adsorbed SiH2I2 → adsorbed SiH2I + adsorbed I on Co/Si-terminated CoSi(100) bearing 2.6 acac ligands per nm², 1.56 nm² cell, acac: acetylacetonate
functional: RPBE//rev-vdW-DF2
remark: the layer rearranges into a higher form than its reference, and a lower one may exist
reverse activation barrier from the separately adsorbed products: 0.76 eV

bare alpha-Al2O3 (0001), F atom (bonded to C) of intact adsorbed CH2F2, surface concentration Γ = 0.73 nm⁻²
functional: PBEsol ΔSCF on r2SCAN+rVV10 geometries
remark: its lab check passed, but had no case like this
core-level F 1s binding energy (from the vacuum level of the adsorbate-free surface, calibrated to one measured line): 693.89 eV

inward B diffusion at the C54 TiSi2(131) surface with Si/Ti termination, axes a < b < c, 1.4 B atoms/nm², from its most stable site up to 2.15 Å deep to that 2.15 to 4.3 Å deep
functional: BEEF-vdW + harmonic transition-state theory on rescaled rev-vdW-DF2 geometries and vibrations
remark: not checked against measurements; the saddle leads to a state with a displaced host atom
log10 of the rate constant in s⁻¹ (200 °C): 0.0
log10 of the rate constant in s⁻¹ (300 °C): 2.3
log10 of the rate constant in s⁻¹ (400 °C): 3.9

alpha-quartz silica, Hf_Si–F_i, net spin moment: 1 μB for charge 0, 0 μB for charge -1, metastable defect configuration for charge 0
functional: r2SCAN
remark: such values missed their lab check
effective phonon energy (charge 0, along the 0/-1 configuration coordinate): 31 meV
relaxation energy (charge -1, from the geometry of charge 0): 1.96 eV
Huang Rhys factor (charge -1, from the geometry of charge 0): 57
effective phonon energy (charge -1, along the 0/-1 configuration coordinate): 30 meV
emission width at 0 K (electron capture at charge 0): 0.79 eV

gas-phase dissociation CuF(hfac) → Cu(hfac) + F, hfac: hexafluoroacetylacetonato
functional: B2GP-PLYP-D3(BJ)//ωB97X-D3(BJ)
remark: not checked against measurements
bond dissociation energy at 0 K: 3.09 eV

a shorted capacitor of tetragonal (P4mm) PbTiO3 (001) between Ru(0001) electrodes, 11 cation planes thick, ending in TiO2, hcp Ru strained to fit the film, abrupt single-domain model
functional: r2SCAN+rVV10
remark: not checked against measurements
out-of-plane strain in the film's middle (relative to the bulk at the same in-plane lattice): -0.5 %
mean out-of-plane polar cation-anion offset in the bulk: 0.41 Å

interstitially incorporated Zr in amorphous Zr41Si11N48, relaxation started from the biggest holes in the network, averaged over sites
functional: PBEsol on r2SCAN geometries
remark: not checked against measurements; a learned potential made the glass; the glass settled further at some sites
solution energy (against bulk Zr): -1.01 eV

RhAl (Pm-3m), Cu migration by the vacancy mechanism, on Rh's site, paired with a vacancy of Rh
functional: RPBE on r2SCAN geometries
remark: not checked against measurements
solute-vacancy binding energy (positive if they attract): 0.07 eV